Relaxed structures from a DFT study of Al on Si's site next to a vacancy of O in HfSiO4 (I41/amd)

They can include metastable forms, forms that only their symmetry keeps from distorting, and reference structures, such as a clean host or a free molecule. Many lattices were held, and may come from another functional. Learned potentials proposed many of the starting structures, and made any amorphous part.

A supercell with the defect (1 Al, 16 Hf, 63 O and 15 Si atoms, net moment 1 μB), relaxed in r2SCAN:
95
Lattice="-6.5812 -6.5812 -5.9708 -6.5812 6.5812 5.9708 -6.5812 6.5812 -5.9708" pbc="T T T"
O -13.174 0.432 -10.776
Si -13.173 1.65 -9.704
O -11.958 1.638 -8.623
O -14.395 1.691 -8.625
Hf -9.873 1.642 -8.212
O -16.454 3.696 -7.891
O -9.872 -2.84 -7.819
O -9.872 -0.422 -7.776
O -9.872 3.722 -7.775
O -13.151 3.724 -7.134
Si -16.454 4.889 -6.755
Si -9.872 -1.653 -6.722
Hf -13.155 1.654 -6.716
Si -9.872 4.947 -6.704
O -11.085 1.657 -6.304
O -8.661 1.656 -6.304
O -17.666 4.889 -5.672
O -15.241 4.89 -5.672
O -11.073 -1.684 -5.621
O -8.67 -1.682 -5.621
O -11.084 4.969 -5.624
O -8.661 4.969 -5.624
Hf -6.574 -1.65 -5.226
Si -9.873 1.681 -5.227
Hf -13.162 4.945 -5.229
Hf -6.583 4.945 -5.229
O -6.586 -3.715 -4.806
O -13.135 0.428 -4.819
O -6.61 0.428 -4.82
O -13.144 2.863 -4.82
O -6.601 2.863 -4.821
O -13.152 7.014 -4.805
O -9.874 0.452 -4.152
O -9.873 2.882 -4.144
O -16.454 6.996 -4.15
O -9.873 7.066 -3.994
Hf -9.872 -1.563 -3.739
Si -13.149 1.646 -3.744
Si -6.597 1.646 -3.744
Hf -16.453 4.922 -3.746
Hf -9.872 4.978 -3.713
Si -13.154 8.231 -3.733
O -7.805 -1.654 -3.319
O -5.374 -1.64 -3.315
O -14.377 4.943 -3.329
O -11.946 4.945 -3.311
O -7.797 4.944 -3.311
O -5.367 4.943 -3.329
O -14.372 1.641 -2.69
O -11.938 1.646 -2.663
O -7.808 1.646 -2.664
O -5.374 1.641 -2.691
O -14.369 8.219 -2.652
O -11.933 8.271 -2.654
Si -6.587 -1.644 -2.24
Hf -3.292 1.65 -2.206
Hf -9.873 1.656 -2.221
Si -13.166 4.944 -2.244
Si -6.578 4.944 -2.244
Hf -9.873 8.145 -2.156
O -9.872 -0.448 -1.836
O -3.291 -0.435 -1.822
O -9.872 3.709 -1.818
O -9.871 6.118 -1.751
O -6.598 -0.432 -1.164
O -13.159 3.734 -1.165
O -6.586 3.734 -1.165
O -13.165 6.157 -1.164
O -6.579 6.157 -1.164
O -13.175 10.305 -1.164
Hf -13.186 1.651 -0.768
Hf -6.56 1.651 -0.768
Si -9.872 4.886 -0.709
Hf -13.172 8.235 -0.745
O -4.549 1.694 -0.402
O -2.034 1.694 -0.401
O -11.086 1.644 -0.327
O -8.659 1.644 -0.327
O -11.09 8.213 -0.304
O -8.655 8.214 -0.304
O -11.088 4.898 0.357
O -8.656 4.898 0.357
Si -9.873 1.636 0.749
Hf -6.589 4.931 0.745
Al -3.292 1.71 0.771
Si -9.873 8.21 0.777
O -6.578 2.866 1.165
O -9.873 2.843 1.842
O -9.873 6.988 1.832
O -9.873 9.434 1.831
Hf -9.872 4.928 2.264
O -7.789 4.941 2.656
O -5.358 4.928 2.651
Si -6.576 4.937 3.731
O -6.565 6.149 4.807

A supercell with the defect (1 Al, 16 Hf, 63 O and 15 Si atoms, net moment 1 μB), relaxed in HSE06:
95
Lattice="-6.5812 -6.5812 -5.9708 -6.5812 6.5812 5.9708 -6.5812 6.5812 -5.9708" pbc="T T T"
O -13.176 0.435 -10.778
Si -13.174 1.649 -9.703
O -11.961 1.637 -8.622
O -14.391 1.687 -8.621
Hf -9.873 1.642 -8.213
O -16.453 3.701 -7.89
O -9.872 -2.838 -7.82
O -9.873 -0.426 -7.778
O -9.873 3.724 -7.778
O -13.152 3.727 -7.132
Si -16.454 4.891 -6.754
Si -9.872 -1.653 -6.72
Hf -13.154 1.654 -6.716
Si -9.873 4.946 -6.705
O -11.082 1.658 -6.307
O -8.663 1.658 -6.306
O -17.663 4.893 -5.669
O -15.244 4.893 -5.668
O -11.071 -1.681 -5.618
O -8.674 -1.681 -5.618
O -11.081 4.968 -5.623
O -8.664 4.968 -5.623
Hf -6.576 -1.651 -5.225
Si -9.873 1.682 -5.227
Hf -13.162 4.945 -5.229
Hf -6.583 4.945 -5.229
O -6.591 -3.718 -4.807
O -13.135 0.43 -4.823
O -6.61 0.43 -4.823
O -13.144 2.86 -4.823
O -6.601 2.86 -4.823
O -13.151 7.016 -4.807
O -9.872 0.456 -4.151
O -9.873 2.88 -4.142
O -16.454 7 -4.147
O -9.873 7.066 -3.988
Hf -9.872 -1.555 -3.737
Si -13.147 1.645 -3.745
Si -6.598 1.645 -3.745
Hf -16.454 4.923 -3.745
Hf -9.873 4.978 -3.712
Si -13.151 8.23 -3.732
O -7.804 -1.652 -3.321
O -5.378 -1.641 -3.317
O -14.375 4.943 -3.331
O -11.949 4.945 -3.313
O -7.796 4.945 -3.313
O -5.37 4.944 -3.331
O -14.367 1.641 -2.69
O -11.939 1.646 -2.662
O -7.806 1.646 -2.662
O -5.378 1.641 -2.69
O -14.366 8.219 -2.651
O -11.935 8.268 -2.651
Si -6.588 -1.644 -2.24
Hf -3.291 1.649 -2.208
Hf -9.872 1.66 -2.219
Si -13.166 4.944 -2.244
Si -6.579 4.944 -2.244
Hf -9.873 8.143 -2.153
O -9.872 -0.448 -1.837
O -3.291 -0.439 -1.825
O -9.872 3.713 -1.818
O -9.873 6.116 -1.752
O -6.598 -0.435 -1.161
O -13.16 3.736 -1.163
O -6.584 3.736 -1.163
O -13.165 6.154 -1.161
O -6.579 6.154 -1.161
O -13.174 10.308 -1.161
Hf -13.188 1.65 -0.769
Hf -6.557 1.65 -0.769
Si -9.873 4.887 -0.707
Hf -13.173 8.235 -0.745
O -4.547 1.688 -0.41
O -2.035 1.688 -0.41
O -11.083 1.646 -0.329
O -8.662 1.646 -0.329
O -11.087 8.214 -0.306
O -8.659 8.214 -0.306
O -11.087 4.898 0.36
O -8.658 4.898 0.36
Si -9.873 1.637 0.749
Hf -6.588 4.93 0.746
Al -3.291 1.697 0.765
Si -9.873 8.211 0.777
O -6.572 2.863 1.164
O -9.873 2.841 1.844
O -9.873 6.992 1.834
O -9.873 9.434 1.833
Hf -9.872 4.929 2.265
O -7.785 4.94 2.654
O -5.36 4.929 2.65
Si -6.575 4.937 3.731
O -6.566 6.146 4.809

A supercell with the defect (1 Al, 16 Hf, 63 O and 15 Si atoms, net moment 1 μB), relaxed in PBEsol:
95
Lattice="-6.5812 -6.5812 -5.9708 -6.5812 6.5812 5.9708 -6.5812 6.5812 -5.9708" pbc="T T T"
O -13.174 0.43 -10.787
Si -13.174 1.648 -9.704
O -11.955 1.635 -8.614
O -14.396 1.69 -8.615
Hf -9.873 1.643 -8.213
O -16.453 3.694 -7.904
O -9.872 -2.842 -7.83
O -9.873 -0.421 -7.787
O -9.873 3.719 -7.785
O -13.15 3.721 -7.124
Si -16.454 4.888 -6.756
Si -9.873 -1.653 -6.723
Hf -13.155 1.653 -6.715
Si -9.873 4.947 -6.704
O -11.087 1.657 -6.314
O -8.658 1.657 -6.314
O -17.668 4.889 -5.663
O -15.24 4.889 -5.662
O -11.076 -1.684 -5.613
O -8.669 -1.684 -5.612
O -11.087 4.968 -5.615
O -8.659 4.968 -5.615
Hf -6.575 -1.651 -5.226
Si -9.873 1.684 -5.227
Hf -13.162 4.944 -5.229
Hf -6.583 4.944 -5.229
O -6.587 -3.713 -4.815
O -13.135 0.425 -4.829
O -6.61 0.425 -4.828
O -13.144 2.865 -4.828
O -6.601 2.865 -4.828
O -13.152 7.011 -4.816
O -9.872 0.451 -4.142
O -9.873 2.886 -4.133
O -16.454 6.996 -4.141
O -9.873 7.068 -3.988
Hf -9.873 -1.562 -3.741
Si -13.149 1.645 -3.743
Si -6.596 1.645 -3.743
Hf -16.454 4.924 -3.747
Hf -9.873 4.982 -3.714
Si -13.152 8.229 -3.733
O -7.809 -1.658 -3.33
O -5.373 -1.639 -3.324
O -14.38 4.944 -3.339
O -11.945 4.946 -3.321
O -7.8 4.947 -3.321
O -5.365 4.944 -3.339
O -14.375 1.639 -2.68
O -11.935 1.644 -2.653
O -7.81 1.645 -2.653
O -5.37 1.639 -2.68
O -14.371 8.216 -2.643
O -11.93 8.272 -2.644
Si -6.589 -1.645 -2.24
Hf -3.291 1.65 -2.205
Hf -9.873 1.657 -2.221
Si -13.167 4.944 -2.244
Si -6.578 4.944 -2.244
Hf -9.873 8.147 -2.154
O -9.873 -0.445 -1.844
O -3.291 -0.433 -1.83
O -9.872 3.709 -1.83
O -9.873 6.121 -1.76
O -6.6 -0.43 -1.154
O -13.159 3.731 -1.156
O -6.586 3.731 -1.156
O -13.166 6.159 -1.153
O -6.579 6.159 -1.153
O -13.177 10.302 -1.153
Hf -13.186 1.65 -0.767
Hf -6.559 1.65 -0.767
Si -9.873 4.885 -0.709
Hf -13.172 8.234 -0.744
O -4.549 1.698 -0.408
O -2.034 1.698 -0.407
O -11.089 1.647 -0.336
O -8.656 1.647 -0.336
O -11.093 8.215 -0.312
O -8.652 8.215 -0.312
O -11.091 4.898 0.366
O -8.654 4.898 0.366
Si -9.873 1.638 0.749
Hf -6.589 4.93 0.745
Al -3.291 1.724 0.777
Si -9.873 8.211 0.778
O -6.576 2.868 1.156
O -9.873 6.986 1.842
O -9.873 9.438 1.842
O -9.873 2.847 1.852
Hf -9.873 4.929 2.264
O -7.791 4.942 2.647
O -5.355 4.923 2.641
Si -6.575 4.936 3.731
O -6.564 6.151 4.816

A supercell with the defect (1 Al, 16 Hf, 63 O and 15 Si atoms, net moment 1 μB), relaxed in RPBE:
95
Lattice="-6.5812 -6.5812 -5.9708 -6.5812 6.5812 5.9708 -6.5812 6.5812 -5.9708" pbc="T T T"
O -13.175 0.427 -10.777
Si -13.172 1.65 -9.704
O -11.952 1.632 -8.623
O -14.402 1.703 -8.631
Hf -9.872 1.642 -8.211
O -16.453 3.687 -7.897
O -9.872 -2.844 -7.828
O -9.873 -0.417 -7.77
O -9.873 3.718 -7.774
O -13.144 3.718 -7.133
Si -16.454 4.885 -6.759
Si -9.873 -1.659 -6.724
Hf -13.154 1.654 -6.714
Si -9.873 4.949 -6.703
O -11.091 1.656 -6.302
O -8.654 1.656 -6.302
O -17.671 4.884 -5.675
O -15.236 4.884 -5.675
O -11.079 -1.705 -5.622
O -8.666 -1.705 -5.622
O -11.09 4.972 -5.624
O -8.656 4.972 -5.624
Hf -6.573 -1.651 -5.227
Si -9.873 1.677 -5.224
Hf -13.163 4.944 -5.229
Hf -6.582 4.944 -5.229
O -6.577 -3.709 -4.806
O -13.134 0.42 -4.818
O -6.611 0.42 -4.817
O -13.147 2.868 -4.816
O -6.597 2.868 -4.816
O -13.15 7.008 -4.805
O -9.872 0.436 -4.156
O -16.454 6.99 -4.15
O -9.873 2.886 -4.143
O -9.873 7.078 -4.004
Hf -9.873 -1.585 -3.745
Si -13.151 1.644 -3.741
Si -6.594 1.644 -3.741
Hf -16.454 4.921 -3.749
Hf -9.873 4.987 -3.718
Si -13.154 8.231 -3.733
O -7.811 -1.667 -3.32
O -5.369 -1.635 -3.314
O -14.384 4.946 -3.329
O -11.941 4.949 -3.312
O -7.804 4.949 -3.312
O -5.361 4.946 -3.329
O -14.38 1.635 -2.686
O -11.933 1.643 -2.663
O -7.812 1.643 -2.663
O -5.365 1.636 -2.686
O -14.374 8.213 -2.652
O -11.924 8.285 -2.66
Si -6.588 -1.645 -2.24
Hf -9.872 1.651 -2.223
Hf -3.291 1.651 -2.197
Si -13.166 4.945 -2.245
Si -6.579 4.945 -2.245
Hf -9.872 8.147 -2.16
O -9.872 -0.447 -1.838
O -3.291 -0.426 -1.816
O -9.872 3.703 -1.822
O -9.873 6.123 -1.755
O -6.602 -0.427 -1.165
O -13.155 3.728 -1.169
O -6.59 3.728 -1.169
O -13.166 6.163 -1.164
O -6.579 6.163 -1.164
O -13.183 10.299 -1.162
Hf -13.186 1.651 -0.765
Hf -6.558 1.651 -0.765
Si -9.873 4.883 -0.712
Hf -13.172 8.235 -0.744
O -4.551 1.718 -0.385
O -2.031 1.718 -0.385
O -11.092 1.642 -0.327
O -8.653 1.642 -0.326
O -11.096 8.214 -0.304
O -8.649 8.213 -0.304
O -11.094 4.898 0.355
O -8.651 4.898 0.355
Si -9.872 1.636 0.749
Hf -6.591 4.93 0.744
Al -3.291 1.764 0.793
Si -9.872 8.208 0.777
O -6.587 2.872 1.165
O -9.873 2.849 1.842
O -9.873 6.981 1.832
O -9.872 9.438 1.831
Hf -9.873 4.929 2.264
O -7.795 4.946 2.657
O -5.352 4.914 2.651
Si -6.576 4.936 3.731
O -6.562 6.154 4.806
